Computed values

crystal & space group & system & theory & result \\
\hline
In-Sc-Ni compound In₂Sc₂Ni & Fmmm & - & HSE06 & electronic DOS in a window of about ±0.4 eV centered on the Fermi energy 0.570 states/eV per atom; Γ-point frequency of the computational cell's topmost phonon branch 239.0 cm^-1 \\
ZrTi2ZnIn2 & I4/mmm & - & r2SCAN+SOC & electronic DOS in a window of about ±0.4 eV centered on the Fermi energy 0.803 states/eV per atom; mixing energy relative to Zr₃ZnIn₂ and Ti₃ZnIn₂ in the P4/mmm structure 9.497 meV per atom \\
Ga₄AlP₂N₂Sb & Imm2 & - & WC & electronic DOS in a window of about ±0.4 eV centered on the Fermi energy 0.091 states/eV per atom \\
Cu2InAuSn2 & P-4m2 & - & PBEsol & electronic DOS in a window of about ±0.4 eV centered on the Fermi energy 0.324 states/eV per atom; Γ-point frequency of the computational cell's topmost phonon branch 192.7 cm^-1; mixing energy relative to CuInSn and CuAuSn in the P42/mmc structure -9.826 meV per atom \\
TaNb2W3 & P2/m & - & r2SCAN+SOC & electronic DOS in a window of about ±0.4 eV centered on the Fermi energy 0.750 states/eV per atom \\
Ca2Co4B4ON & Cmmm & +2.4% uniaxial strain along [100] & HSE06 & electronic DOS in a window of about ±0.4 eV centered on the Fermi energy 0.243 states/eV per atom; strain energy per atom 4.989 meV per atom; uniaxial stress σ (positive in tension) 6.415 GPa \\
Hf₂GeC & P4/mmm & - & r2SCAN & electronic DOS in a window of about ±0.4 eV centered on the Fermi energy 0.159 states/eV per atom \\
titanium vanadium carbide Ti₇VC₄ & R3m & - & r2SCAN & electronic DOS in a window of about ±0.4 eV centered on the Fermi energy 0.590 states/eV per atom \\